When RbCu2VS4 (space group #40) is calculated with r2SCAN+rVV10, the energy required to release solid S is 1.06 eV/atom and the mass fraction released as S in the first step is 10.9 %.

When Li2HfS3 (space group #71) is calculated with rev-vdW-DF2 (remark: the crystal is unstable), the energy required to release solid S is 2.01 eV/atom.